Mo_Ni at the Σ5 (310)[001] STGB of CsCl-type NiAl, 1 solute atom per 0.78 nm² / r²SCAN (remark: not checked against measurements; the host has moments that may be an artifact) / free-surface segregation energy from a substitutional site in bulk NiAl (negative if bound) (solute left where the cleavage finds it): 0.10 eV